crystal & symmetry & case & experiment & method & remark & net magnetization [Bohr magnetons per atom] \\
\hline
NiO & Fm-3m & - & - & DFT (r2SCAN) & not the ground state & 1.00 \\
MnTaO4 & C2/m & - & - & DFT (PBEsol) & - & 0.67 \\
TiAu2 & - & (001) film, about 13 Å thick, with Hg for the outermost Au & - & DFT (r2SCAN) & doubtful & 0.22 \\
CrSnO4 & Cmmm & - & - & HSEsol & - & 0.33 \\
MnAu2Al & Fm-3m & - & saturation moment per atom = 0.775 μB & DFT (PBE) & - & 0.98 \\
MoPtS3Se & Pm & ultrathin sheet, 3 layers & - & DFT (LDA) & - & 0.00 \\
CrGeTe2 & P-3m1 & - & - & DFT (PBE) & - & 1.00 \\
iron orthoniobate & Cmmm & - & - & revPBE & not the ground state & 0.83 \\
manganese(II) selenide & - & slab model of the (001) surface, about 8 Å thick, with Ni for the outermost Mn & - & DFT (PBEsol) & - & 0.61 \\
CoCu & P-6m2 & - & - & DFT (LDA) & - & 0.68 \\
(11-20) Ru2RhCo2 surface & R3m & 6.5 Å film & - & DFT (r2SCAN) & - & 0.96 \\
FeCoNi2 & P4mm & - & - & DFT (LDA) & - & 1.30 \\
manganese disulfide & Pa-3 & - & - & DFT (PBEsol) & - & 0.33 \\
VSnSSe3 & Cm & sheet, 2 layers & - & PBE+D3(BJ) & - & 0.14 \\
(1 0 0) NiCu surface & C2/m & 16.2 Å film & - & vdW-DF-C09 & - & 0.12 \\
LaMnAs & P4/nmm & - & - & DFT (PBEsol) & - & 0.33 \\
Cr3Te4 & C2/m & - & saturation moment per atom = 0.986 μB (monoclinic) & DFT (PBE) & - & 1.43 \\
(1 1 1) Co3Au surface & Pm-3m & 4.2 Å film & - & DFT (PBEsol) & - & 1.38 \\
TiRuO4 & Cmmm & - & - & r2SCAN+D3(BJ) & - & 0.33 \\
(1 1 1) fcc cobalt surface & - & 4.0 Å film & - & DFT (PBE) & - & 1.68 \\
(11-20) CoAg surface & P-6m2 & 5.4 Å film & - & DFT (LDA) & - & 0.90 \\
Cu2Sb-type MnAlGe & P4/nmm & (001) surface, 17.5 Å film & - & DFT (LDA) & - & 0.61 \\
Mg2FeNiF8 & Immm & - & - & hybrid DFT (HSE06) & - & 0.50 \\
(10-10) manganese antimonide surface & P6_3/mmc & 6.9 Å film & - & DFT (PBEsol) & - & 1.67 \\